Calculations on AlN in P6_3mc (wurtzite structure, in tension along [2-1-13], other stresses relaxed) with DFT (PBEsol) yield a true tensile stress (at 1% tensile strain) of 2.87 GPa, a true tensile stress (at 2.5% tensile strain) of 7.07 GPa, a true tensile stress (at 5% tensile strain) of 13.8 GPa, a true tensile stress (at 7.5% tensile strain) of 20.0 GPa, a true tensile stress (at 10% tensile strain) of 25.6 GPa and a true tensile stress (at 12.5% tensile strain) of 30.6 GPa.
Calculations on a Ge atom (bonded to 4 O at 1.74 to 1.75 Å; 4.4 Å into the amorphous GeO2 from the interface) in a stack of GeO2 on Ge(001) (model 2) with PBEsol ΔSCF on HSE06 geometries (remark: atoms' shifts narrowly missed their lab check; one small model of the interface; includes this model's interface dipole) yield a core-level Ge 2p binding-energy shift (relative to the mean line inside the Ge) of 1.96 eV, an initial-state part of the Ge 2p shift (relative to the mean line inside the Ge) of 0.03 eV and a final-state (screening) part of the Ge 2p shift (relative to the mean line inside the Ge) of 1.93 eV.
Calculations on an isolated Mg atom dissolved in bond-switching-generated amorphous SiO2 of standard density (mean over cells' lowest sites) with DD-PBE0 on r2SCAN geometries (remark: not checked against measurements; the glass is a bond-switching model) yield a transition level above valence band (+2/0) of 6.36 eV.
Calculations on the conversion of HF and Si(NH2)3(CH2SiH3) to SiH3(CH3) and SiF(NH2)3 in an aqueous medium (undissociated molecules at 1 mol/L in pure water, no explicit solvent) with LC-ωPBE-D3(BJ)/SMD//B3LYP-D4 (remark: checked against only a few measurements; the continuum hydrates HF too weakly) yield a Gibbs energy of reaction at 25 °C of -141.3 kJ/mol.
With r2SCAN meta-GGA, we obtain for the (Ge)(O)(Si)Si dangling-bond center, with the DB on the central Si, near the SiO2/Si0.5Ge0.5(001) interface (Si0.5Ge0.5 coherently strained to Si) (0.7 Å into the Si0.5Ge0.5 from interface 2, total charge +1, reaction: among the atoms of Si-H + H on an anion, a step that breaks O-H and forms H-H) (remark: one path at one site in one model; a more direct path may be much lower; the same calculation in HSE06 missed its lab check) an energy of the transition state relative to the neutral dangling bond alone, H2 in the gas and a hole at the valence edge of Si0.5Ge0.5 of 0.73 eV.
With r2SCAN meta-GGA, we obtain for Ru solute in Nb in Im-3m (remark: this method missed its lab check on differences between solutes) an equilibrium activation energy of diffusion by vacancies, from its most stable site of 4.34 eV.
Calculations on a Ga DB backed by three N atoms near the Al0.25Ga0.75N(0001)/Al2O3 interface (0.9 Å into the Al0.25Ga0.75N from interface 1, the Ga face, (0001), of Al0.25Ga0.75N against Al2O3, total charge 0, reaction: Ga-H + H2O → Ga-OH + H2) with HSE06 hybrid DFT (remark: one path at one site in one model; the products have a lower arrangement; not checked against measurements) yield a reverse barrier of 0.82 eV and a reaction energy (final less initial state) of 0.01 eV.
Calculations on SnO2 (P42/mnm) with Br on 3.12% of the O sites (1.7×10²¹ cm⁻³) (periodic array of neutral dopants, at the undoped r2SCAN lattice, site symmetry m, no spin-orbit coupling) with r2SCAN meta-GGA (remark: not checked against measurements; another form is close in energy, and other methods may prefer it) yield a Fermi level above the conduction band edge of 1.539 eV.
Calculations on the isolated neutral N–Se diatomic system (lowest electronic state found, head-on collision, by centre-of-mass energy) with scalar-relativistic CCSD(T) (remark: not checked against measurements) yield a distance of closest approach (at 1 eV) of 1.319 Å, a distance of closest approach (at 3 eV) of 1.273 Å, a distance of closest approach (at 10 eV) of 1.170 Å, a distance of closest approach (at 30 eV) of 1.023 Å, a distance of closest approach (at 100 eV) of 0.813 Å and a distance of closest approach (at 1000 eV) of 0.3935 Å.
Calculations on single Ti atom on free-standing ML 1T-ZrS2 with a top-bottom S vacancy pair at the shortest possible separation (where it lands) with r2SCAN+rVV10 (remark: this method missed its lab check) yield a distance from the sheet's mid-plane of 2.09 Å.
With LAK on r2SCAN geometries, we obtain for an H atom (of a hydroxyl; nearest O at 0.981 and 1.81 Å; its O has Zn at 2.01 Å (which has 5 O), In at 2.25 Å (4 O)) at interstitial H (charge -1; as a hydroxyl; nearest metals Zn at 2.4 Å, Zn at 2.4 Å, Zn at 2.6 Å, In at 2.9 Å and In at 3.0 Å) in amorphous oxide with a metal composition of In:Ga:Zn = 2:1:2 (remark: such values missed their lab check, which had only other elements; a learned potential made the glass; it may ionize in a larger cell; metals trap two of the electrons, and in HSE06 such forms are almost never as stable as charge +1; includes a lasting rearrangement of the glass) a quadrupole coupling C_Q of ²H of 0.244 MHz and a field-gradient asymmetry η of 0.08.
With scalar-relativistic Hartree-Fock, we obtain for the isolated neutral Li–B diatomic system (lowest electronic state found, relative to the separate atoms) (remark: not checked against measurements) an interaction energy (0.25 Å apart) of 308.8 eV, an interaction energy (0.3 Å apart) of 213.7 eV, an interaction energy (0.35 Å apart) of 151.3 eV, an interaction energy (0.4 Å apart) of 109.3 eV, an interaction energy (0.45 Å apart) of 80.52 eV and an interaction energy (0.5 Å apart) of 60.56 eV.
Calculations on the (H_i + Mg_Hf) complex in ferroelectric orthorhombic HfO2 (in its lowest form at each charge) with r2SCAN meta-GGA (remark: the pair may not be bound; not checked against measurements) yield a relaxation volume (charge -3, Fermi level at the valence band top) of 6.7 Å³, a relaxation volume (charge -3, Fermi level at the conduction band bottom) of 1.4 Å³, a slope of the formation energy with tensile biaxial strain in the (001) plane (charge -3, Fermi level at the valence band top) of -55 meV/% and a slope of the formation energy with tensile strain under uniaxial stress along [100] (charge -3, Fermi level at the valence band top) of 50 meV/%.
Calculations on a vdW stack of 4 WSe2 monolayers in AbA/CaC/AbA/BcB registry (sites lettered from the bottom, anions in capitals) with DFT-LDA (remark: not checked against measurements) yield a lattice constant (fixed at the lone layer's) of 3.252 Å, an electrostatic potential step (vacuum above minus below) of -65.5 mV and an out-of-plane 2D polarization (positive upward) of -0.580 pC/m.
Calculations on NH adsorbed on Si-terminated CoSi2(111) precovered with 5.4 SiCl per nm² (1.12 nm² cell) with optB88-vdW//rev-vdW-DF2 (remark: the same calculation in rev-vdW-DF2 missed its lab check on clean surfaces) yield a formation energy (against NH3(g) and H2(g)) of 0.32 eV and a change in adsorption energy from the clean surface (positive if weaker) of 0.11 eV.
Calculations on CH3CH2CH2CH3 adsorbed on Si-terminated ZrSi2(021) (axes c < a < b) with rev-vdW-DF2 (remark: this method missed its lab check on binding energies) yield a harmonic free energy of adsorption at 10 Pa (200 °C) of 0.75 eV, a harmonic free energy of adsorption at 10 Pa (300 °C) of 0.97 eV and a harmonic free energy of adsorption at 10 Pa (400 °C) of 1.18 eV.